crystal, symmetry, theory, Hill shear modulus [GPa], E_VRH [GPa], elastic stiffness constant C11 [GPa], elastic stiffness constant C12 [GPa], elastic stiffness constant C13 [GPa], elastic stiffness constant C33 [GPa]
Na₂ZnSnS₄, #121, MACE-MPA-0+D3(BJ) (machine-learned potential), 6.01, 17.19, 43.84, 40.85, 32.81, 65.37